* CoSi₂ (space group I4/mmm), pressure: 4 GPa: GFN1-xTB (tight binding) enthalpy relative to the P3̄m1 phase 100.2 meV/atom